First-principles data

Tb3Cu2Ge4 (C2/m), (001) surface
functional: r2SCAN meta-GGA
specific surface energy: 1.19 J/m²

orthorhombic BaZnO2 (barium zinc oxide) (Cmcm, #63), (130) facet
functional: r2SCAN meta-GGA
specific surface energy: 0.65 J/m²

cubic intermetallic Rh3Pb7 (Im-3m, #229), (100) facet
functional: r2SCAN meta-GGA
specific surface energy: 0.53 J/m²

Fe3Al2Si4 (Cmcm), (110) surface, no spin
functional: r2SCAN meta-GGA
specific surface energy: 1.93 J/m²

rhombohedral intermetallic Nb8Rh (R-3, #148), (3-1-21) facet
functional: r2SCAN meta-GGA
specific surface energy: 2.56 J/m²

cubic intermetallic LiPt7 (Fm-3m, #225), (331) facet
functional: r2SCAN meta-GGA
specific surface energy: 1.95 J/m²

orthorhombic Rh5Ge3 (rhodium germanide) (Pbam, #55), (111) facet
functional: r2SCAN meta-GGA
specific surface energy: 1.76 J/m²

trigonal Sc2O (scandium oxide) (P-3m1, #164), (11-20) facet
functional: r2SCAN meta-GGA
specific surface energy: 1.28 J/m²

σ-Ni2P2O7 (P21/c, #14), (010) facet
functional: r2SCAN+U
specific surface energy: 0.75 J/m²

orthorhombic BaAu2P4 (barium gold phosphide) (Fddd, #70), (001) facet
functional: r2SCAN meta-GGA
remark: may be polar
specific surface energy: 0.76 J/m²

monoclinic CuGeAsS (Cc, #9), (11-1) facet
functional: r2SCAN meta-GGA
remark: may be polar
specific surface energy: 0.56 J/m²

trigonal SrMg2N2 (strontium magnesium nitride) (P-3m1, #164), (10-11) facet
functional: r2SCAN meta-GGA
specific surface energy: 0.84 J/m²